{"formula": "baddeleyite (zirconium(IV) oxide)", "case": "S_O, Wyckoff position 4e, coordinated by 3 Zr and 1 O at an average distance of 2.21 Å", "xc": "DD-RSH-CAM", "remark": "an unsure finite-size correction", "charge-state transition level (6+/4+) referenced to the VBM [eV]": 1.99}
{"formula": "OH-terminated α-cristobalite SiO2(101) with 4.9 single Si-OH groups per nm²", "case": "band of the Si-O stretch of OH bonded to Si (mixed with the motion of the slab's own bonds; 5 modes per cell) at the reacting site after the step O-SiMe3* + Si2Cl6 → O-Si(SiCl3)Cl2* + SiMe3Cl (earlier: SiMe3(NMe2) binds at O-H and loses NMe2 as HNMe2; SiCl3 = trichlorosilyl), cell area 1.6 nm²", "xc": "r2SCAN+rVV10", "remark": "such values missed their lab check in r2SCAN+rVV10; the product may have lower forms", "ω_harm (lowest mode of the band) [cm⁻¹]": 942, "harmonic wavenumber of the highest mode in the band [cm⁻¹]": 985}
{"formula": "amorphous In-Ga oxide (In:Ga = 1:2)", "case": "O atom (neighbours Ga at 1.77 Å (which has 4 O), In at 2.13 Å (4 O), In at 2.14 Å (6 O); 2.95 Å from the defect) at an O vacancy (charge 0; the missing O was bonded to 3 Ga; nearest metals Ga at 1.5 Å, In at 2.2 Å, Ga at 2.8 Å, Ga at 2.9 Å and Ga at 3.4 Å), 1 eV broadening, energy scale calibrated to ZnO's measured peak", "xc": "r2SCAN with a full core hole", "remark": "not checked against measurements; a learned potential made the glass", "cross section at the 1st of 2 maxima in the O K-edge NEXAFS spectrum [Mb]": 0.97, "absolute height of the 2nd of 2 peaks in the oxygen K-edge absorption spectrum [Mb]": 0.88}
{"formula": "gas-phase reaction WBr2F3 + HF → WBrF4 + HBr", "xc": "ωB97M-V//ωB97X-D3(BJ)", "remark": "this method missed its lab check on activation energies; the saddle lies below the separated products; strong spin-orbit coupling is left out", "enthalpy barrier at 298 K with respect to the free reactants on the doublet potential energy surface [kJ mol⁻¹]": -20.8}